| crystal | space group | case | functional | computed band gap [eV] | measured |
|---|---|---|---|---|---|
| cubic BaTiO3 | Pm-3m | -0.8% uniaxial strain along [110] | PBE | 1.74 | unstrained BaTiO3 (Pm-3m): band gap = 3.41 eV (thermal gap from high-temperature equilibrium conductivity (above 600 C), conductivity minimum vs PO2) |